Compound & Symmetry & Functional & Mean atomic volume [Å^3/atom] \\
\hline
K1 S2 Sb1 & C2/c, monoclinic & r²SCAN+rVV10 & 28.6 \\